Calculated properties

compound & case & theory & remark & E_B, positive when bound, relative to interstitial H 5.3 Å deep in amorphous In3GaZn2O8, E_F = E_VBM of amorphous In3GaZn2O8 [eV] & E_b (positive if bound) vs. interstitial H 5.3 Å into amorphous In3GaZn2O8, E_F at mid-gap of amorphous In3GaZn2O8 [eV] & E_bind (> 0 if bound) relative to interstitial H 5.3 Å into amorphous In3GaZn2O8, E_F at CBM (a-In3GaZn2O8) [eV] \\
\hline
Sn on In's site with added H near the interface of amorphous Al2O3 on amorphous In3GaZn2O8 & 0.0 Å into the amorphous Al2O3 from interface 1 & r²SCAN & one site in one model; not checked against measurements & -0.64 & -0.64 & -0.64 \\